- near-interface Fe_In after H addition in a stack of amorphous Al₂O₃ on (001)-oriented bixbyite In₂O₃, 3.7 Å away from interface 1, within the bixbyite In₂O₃: r2SCAN meta-GGA (remark: one site in one model; not checked against measurements) binding energy (positive if bound) relative to interstitial H 7.3 Å into the bixbyite In2O3 (Fermi level at the VBM of bixbyite In2O3) -0.41 eV, binding energy (positive if bound) relative to interstitial H 7.3 Å into the bixbyite In2O3 (Fermi level at mid-gap of bixbyite In2O3) 0.07 eV, binding energy (positive if bound) relative to interstitial H 7.3 Å into the bixbyite In2O3 (Fermi level at the CBM of bixbyite In2O3) 0.07 eV